First-principles data

compound, system, method, remark, result
"HfO2 (amorphous, 6.7 surface OH per nm²)", "C atom (in a molecule with no bond to the surface; bonded to 3 H and Si; one of 6 alike) of intact adsorbed SiMe3(NHSiMe3), θ = 0.84 nm⁻²", PBEsol ΔSCF on r²SCAN+rVV10 geometries, "its lab check passed, but had no case like this; one small patch, and a learned potential made the glass", "EB(C 1s) (adsorbate-free surface E_vac = 0, calibrated to one experimental line) 288.73 eV"
β-Si3N4 (0001) surface without adsorbates, "C atom (in C4H9Si; bonded to 2 H and Si, and to Si of the surface; one of 3 alike) of reacted SiMe4 (split into C4H9Si (on Si) and 3 × H (on N)), θ = 0.67 nm⁻²", r²SCAN ΔSCF on r²SCAN+rVV10 geometries, "its lab check passed, but had no case like this; the surface is metastable, as it has a lower form; other products may be lower", "EB(C 1s) (adsorbate-free surface E_vac = 0, calibrated to one experimental line) 289.41 eV"
adsorbate-free Mo (110) facet, "C atom (in C11H10Co2O5; bonded to O and Co, and to 3 Mo of the surface; one of 4 alike) of the adsorbed product of the step CCTBA → CO* + C11H10Co2O5* (CCTBA dissociates at its Co-C bond), θ = 0.89 nm⁻²", r²SCAN ΔSCF on r²SCAN+rVV10 geometries, "its lab check passed, but had no case like this; the product may have lower forms", "C 1s core-level binding energy (CLBE, Fermi-level reference, aligned to one measured peak) 284.65 eV"
"O-covered Pt(111) (0.25 ML, fcc sites, 2×2)", "C atom (in C9H15Pt; bonded to 2 H and C, and to Pt of the surface) of the adsorbed product of the step Pt(MeCp)Me3 → C9H15Pt* + H* (Pt(MeCp)Me3 dissociates at a C-H bond of the ring's methyl), θ = 0.94 nm⁻²", r²SCAN ΔSCF on r²SCAN+rVV10 geometries, "its lab check passed, but had no case like this; the program warned about the relaxation's electronic state; the product may have lower forms", "C 1s core-level binding energy (CLBE, Fermi-level reference, aligned to one measured peak) 283.58 eV"
clean AlN(10-10) surface, "C atom (in C4H10AlO; bonded to 3 H and Al) of reacted AlMe2(OiPr) (split into C4H10AlO (on Al and N) and CH3 (on Al)), θ = 0.59 nm⁻²", r²SCAN ΔSCF on r²SCAN+rVV10 geometries, "its lab check passed, but had no case like this; other products may be lower", "EB(C 1s) (adsorbate-free surface E_vac = 0, calibrated to one experimental line) 288.70 eV"
α-cristobalite SiO2(101) with 4.9 single silanols per nm², "C atom (in C10H26MoN3O; bonded to N and 3 C; one of 2 alike) of the adsorbed product of the step O-Mo(NtBu)2(NMe2)* + H2O → O-Mo(NtBu)(NHtBu)(NMe2)(OH)* (earlier: Mo(NtBu)2(NMe2)2 binds at O-H and loses NMe2 as HNMe2), coverage 0.61 per nm²", HSE06 ΔSCF on r²SCAN+rVV10 geometries, "its lab check passed, but had no case like this; the product may have lower forms", "EB(C 1s) (adsorbate-free surface E_vac = 0, calibrated to one experimental line) 291.78 eV"
Ru(0001) surface with a monolayer of hydrogen adsorbed at fcc hollow sites, "C atom (bonded to 2 H, N and C; one of 2 alike) of intact adsorbed SiH3(NEt2), θ = 0.99 nm⁻²", RPBE ΔSCF on r²SCAN+rVV10 geometries, "its lab check passed, but had no case like this", "C 1s core-level binding energy (CLBE, Fermi-level reference, aligned to one measured peak) 285.56 eV"
adsorbate-free Al (111) facet, "C atom (in C5H5; bonded to H and 2 C; one of 4 alike) of the adsorbed product of the step CoCp2 → Co(C5H5)* + C5H5*, θ = 0.91 nm⁻²", RPBE ΔSCF on r²SCAN+rVV10 geometries, "its lab check passed, but had no case like this; the product may have lower forms", "C 1s core-level binding energy (CLBE, Fermi-level reference, aligned to one measured peak) 284.11 eV"
adsorbate-free Pd (111) facet, "C atom (in CH3Ga; bonded to 3 H and Ga) of reacted GaMe3 (split into CH3Ga (on Pd) and 2 × CH3 (on Pd)), θ = 0.95 nm⁻²", RPBE ΔSCF on r²SCAN+rVV10 geometries, "its lab check passed, but had no case like this; other products may be lower", "C 1s core-level binding energy (CLBE, Fermi-level reference, aligned to one measured peak) 283.66 eV"
hydroxylated α-Al2O3(0001) slab carrying 15.3 bridging OH groups per square nanometer of surface, "C atom (in a molecule with no bond to the surface; bonded to 3 H and Si; one of 3 alike) of intact adsorbed SiMe3(OMe), θ = 0.73 nm⁻²", r²SCAN ΔSCF on r²SCAN+rVV10 geometries, "its lab check passed, but had no case like this", "EB(C 1s) (adsorbate-free surface E_vac = 0, calibrated to one experimental line) 289.01 eV"
β-Ga2O3 (010) surface without adsorbates, "C atom (in C4H10Al; bonded to 3 H and C; 2.5 Å above the adsorbate-free surface's top heavy atom) of reacted AlEt3 (split into C4H10Al (on Ga and O) and C2H5 (on Ga)), θ = 0.73 nm⁻²", PBEsol ΔSCF on r²SCAN+rVV10 geometries, "its lab check passed, but had no case like this; the surface is metastable, as it has a lower form; other products may be lower", "EB(C 1s) (adsorbate-free surface E_vac = 0, calibrated to one experimental line) 290.06 eV"
pristine bixbyite-type In2O3(111), "C atom (bonded to O and 2 C) of intact adsorbed hexafluoroacetylacetone (enol), θ = 0.56 nm⁻²", r²SCAN ΔSCF on r²SCAN+rVV10 geometries, "its lab check passed, but had no case like this", "EB(C 1s) (adsorbate-free surface E_vac = 0, calibrated to one experimental line) 291.78 eV"
clean silicon (111) surface with its 2×2 adatom–rest-atom reconstruction, "C atom (bonded to O and 2 C, and to Si of the surface) of intact adsorbed acetylacetone (enol), θ = 0.65 nm⁻²", r²SCAN ΔSCF on r²SCAN+rVV10 geometries, "the real surface's full reconstruction is left out; at best metastable, as a reacted form is lower", "EB(C 1s) (adsorbate-free surface E_vac = 0, calibrated to one experimental line) 290.62 eV"
bare Cu(111), "C atom (bonded to 3 H and C; 3.5 Å above the adsorbate-free surface's top heavy atom; one of 2 alike) of intact adsorbed dicobalt hexacarbonyl tert-butylacetylene, coverage 0.67 per nm²", r²SCAN ΔSCF on r²SCAN+rVV10 geometries, "its lab check passed, but had no case like this; partly dissociated, with a bond stretched by over 18%", "C 1s core-level binding energy (CLBE, Fermi-level reference, aligned to one measured peak) 283.99 eV"
hydroxylated wurtzite ZnO(0001) (5.6 bridging OH/nm²), "C atom (in C5H14NOSn; bonded to 3 H and N; one of 2 alike) of the adsorbed product of the step O-Sn(iPr)(NMe2)2* + H2O → O-Sn(iPr)(NMe2)(OH)* + HNMe2 (earlier: Sn(iPr)(NMe2)3 binds at O-H and loses NMe2 as HNMe2), θ = 0.92 nm⁻²", r²SCAN ΔSCF on r²SCAN+rVV10 geometries, "its lab check passed, but had no case like this; the slab has an unscreened polarization field; the slab's own field lowers the top's lines by roughly 0.2 eV against the substrate's; the product may have lower forms", "EB(C 1s) (adsorbate-free surface E_vac = 0, calibrated to one experimental line) 288.63 eV"
adsorbate-free Co (0001) facet, "C atom (bonded to 3 H and C) of intact adsorbed Pt(MeCp)Me3, θ = 1.19 nm⁻²", PBEsol ΔSCF on r²SCAN+rVV10 geometries, "its lab check passed, but had no case like this; at best metastable, as a reacted form is lower", "C 1s core-level binding energy (CLBE, Fermi-level reference, aligned to one measured peak) 285.04 eV"
clean TiN(100) surface, "C atom (in C2H5; bonded to 3 H and C; one of 2 alike) of the adsorbed product of the step ZnEt* → Zn* + Et* (earlier: ZnEt2 dissociates at its bond to Et), θ = 0.86 nm⁻²", PBEsol ΔSCF on r²SCAN+rVV10 geometries, "its lab check passed, but had no case like this; the product may have lower forms", "C 1s core-level binding energy (CLBE, Fermi-level reference, aligned to one measured peak) 284.89 eV"
clean GaN(10-10) surface, "C atom (bonded to 2 H and C, and to Ga of the surface) of intact adsorbed C2H4, θ = 1.01 nm⁻²", HSE06 ΔSCF on r²SCAN+rVV10 geometries, "its lab check passed, but had no case like this", "EB(C 1s) (adsorbate-free surface E_vac = 0, calibrated to one experimental line) 288.45 eV"